Calculated properties

1. Cd2HgS2Se (space group R3m): vdW-DF-cx (remark: doubtful: the gap is so narrow that the bands may be inverted) mean electron effective mass 0.04 electron masses